| crystal | symmetry | system | functional | net magnetization [μ_B/atom] |
|---|---|---|---|---|
| FeMgLiO₃ | Imm2 | ε_[001] = +0.75%, uniaxial | LMBJ | 0.0 |